{"compound": "O vacancy near the HfO2/In-terminated InP(001) interface", "system": "2.1 Å into the amorphous HfO2 from interface 1, the upper cation-terminated (001) face of InP against HfO2, at a site bonded to 3 Hf", "method": "hybrid DFT (HSE06)", "remark": "one site in one model; shallow levels aren't counted; includes a wider rearrangement of the stack; a lower structure may be missing", "stable charge state for EF from EV to EC in InP [e]": 2}